DFT results

At the DFT-r2SCAN level, LaGeNO2 (Imma, #74) shows a formation energy of -2.0 eV per atom.

At the DFT-PBEsol level, TiAgIn (P63/mmc, #194) shows a lowest optical phonon at the zone centre (negative if imaginary) of 51.42 cm⁻¹, a resistivity from phonons at 300 K (in the basal plane) of 90.97 μΩ cm, a resistivity from phonons at 300 K (along c) of 15.67 μΩ cm, an electron-phonon coupling constant λ of 0.432 and an electrons' mean free path at 300 K of 3.196 nm.

According to vdW-DF-cx, FeGaGe (F-43m) has a volume of 15 Å³ per atom.

At the HISS level, Cu2CdSnSeTe3 (Cm, #8) (-3% [010] uniaxial strain) (remark: doubtful) shows a calculated band gap of 1.1 eV.

At the AM05 level, Cu2ZnY2Se5 (Cm) shows an electron effective mass of 0.24 electron masses.

At the PBEsol+D3(BJ) level, PbMg4Se5 (Imm2) shows an electron effective mass of 0.68 electron masses.

Experiment gives ZnSiO3 (phase not stated) a formation enthalpy of -306.95 kcal/mol (298 K). According to DFT-HSE06, ZnSiO3 (zinc metasilicate) (Amm2, #38) has a formation energy of -2.3 eV per atom.

At the DFT-PBEsol level, Pb3CdS2Se2 (R3m) shows a lattice constant a of 4.158 Å, a lattice constant c of 40.69 Å, a density of 7.816 g/cm³ and a mean distance to the nearest neighbour of 2.905 Å.

At the DFT-PBEsol level, ZrNi2In (Fm-3m, #225) (keeping the TiNi2In lattice) shows a density of states within about 0.2 eV of the Fermi level of 0.750 states/eV per atom, a mean Fermi velocity of 3.464 10⁵ m/s and a largest spin moment on one atom of 0.000 μB.

At the DFT-HSE06 level, LaNi2In (R-3m) shows a volume of 20 Å³ per atom.

According to DFT-HSE06, Ti3Sn (Pm-3m) (-1.6% biaxial strain in the (001) plane) has a lowest optical phonon at the zone centre (negative if imaginary) of 101.5 cm⁻¹.

At the SOGGA level, Mg2Zn5Te7 (R3m, #160) shows a hole mass (harmonic mean over directions) of 0.275 m_e.

At the DFT-r2SCAN level, KBaBi (F-43m) shows a highest zone-centre vibration of the computed cell of 110.2 cm⁻¹.

At the DFT-r2SCAN level, Nb4Co4Ga2BiSb (I-4) shows a formation energy of -0.3 eV per atom.

According to DFT-r2SCAN, Zr5VAu2 (P-4m2, #115) (remark: not the ground state; without LO-TO splitting) has a highest zone-center phonon of 248 cm⁻¹.

At the PET-OMAD-S (machine-learned potential) level, HfVTi2N4 (I4/mmm) (remark: not the ground state) shows a bulk modulus of 263 GPa.

At the DFT-PBEsol level, V5Mo (P2/m, #10) (remark: doubtful: it relaxed to a cell whose proportions differ from the given one's by over 8%) shows a density of states within about 0.4 eV of the Fermi level of 1.360 states/eV per atom and a highest zone-centre vibration of the computed cell of 294.6 cm⁻¹.

According to PET-OMAD-S (machine-learned potential), TiRh2Pd (P4/mmm, #123) has a volume of 14 Å³ per atom.

At the optB88-vdW level, HfZrRu2Sb2 (P-4m2) (remark: without LO-TO splitting) shows a highest zone-center phonon of 192 cm⁻¹.

At the r²SCAN-L level, TlMgRhI6 (P312) shows a formation energy of -0.8 eV per atom.

According to DFT-r2SCAN, NbRhSi (F-43m, #216) has a formation energy of -0.7 eV per atom.

According to DFT-PBEsol, AcGaF6 (R-3m, #166) (remark: doubtful) has a hole mass (harmonic mean over directions) of 2.608 m_e.

At the DFT-PBEsol level, AlB3As2P2 (Fmm2, #42) shows a volume of 15 Å³ per atom.

At the DFT (LDA) level, Mg6SeS5 (P-62m) (remark: doubtful: it includes the strain energy of another functional's geometry) shows a formation energy of -1.5 eV per atom.

At the r²SCAN+D3(BJ) level, KNaHOCl (Pm, #6) (remark: doubtful: it includes the strain energy of another functional's geometry) shows an energy of mixing from K2HOCl and Na2HOCl in the P21/m structure of 10.88 meV/atom.

According to DFT-PBEsol, YLuCuO2 (I4mm, #107) has a lowest optical phonon at the zone centre (negative if imaginary) of 66.80 cm⁻¹.

At the DFT-PBEsol level, BaSrLaRuO6 (R3) (-1.5% uniaxial strain along [11-20]) (remark: not the ground state; without LO-TO splitting) shows a highest zone-center phonon of 720 cm⁻¹.

According to DFT-PBEsol, SrCo2Pb2 (I4/mmm, #139) has a formation energy of 0.1 eV per atom.

According to optB86b-vdW, Ca2RuZnO6 (I4/m, #87) (remark: doubtful: it includes the strain energy of another functional's geometry) has a formation energy of -2.1 eV per atom.

At the r²SCAN+D3(BJ) level, In4Se2S (R-3m, #166) (1.5 GPa) shows a lattice constant a of 4.011 Å, a lattice constant c of 36.32 Å, a density of 6.391 g/cm³, a mean distance to the nearest neighbour of 2.816 Å and a mean distance from the In site to its first shell of neighbours of 2.863 Å.

At the DFT-PBEsol level, CaCu5-type SrPt5 ((10-10) plane strained biaxially by +2.4%) shows a lowest optical phonon at the zone centre (negative if imaginary) of 55.31 cm⁻¹.

At the DFT-r2SCAN level, ordered Rb0.2Cs0.8F (C2/m, #12) shows a volume of 26 Å³ per atom.